Within PBEsol, tetragonal BaTaRuAs2 (barium tantalum ruthenium arsenide) [I-4m2] is found to have a density of electronic states g(E) within roughly 0.2 eV on either side of the Fermi level of 0.577 states/eV per atom, an isotropic shear modulus μ (Hill approximation) of 25.06 GPa, a VRH-averaged elastic modulus E of 68.71 GPa, a single-crystal elastic constant C11 of 134.7 GPa, a single-crystal elastic constant C12 of 85.48 GPa and a single-crystal elastic constant C13 of 65.22 GPa.